Computed values

With r2SCAN+rVV10, we obtain for Rb2CdSbH in P2_1/m an energy above the convex hull of 14 meV atom⁻¹, a cohesion energy of 2.03 eV/atom, a mass per unit volume of 4.04 g/cm^3 and a formation energy E_f calculated with spin–orbit coupling (SOC) of -0.410 eV/atom.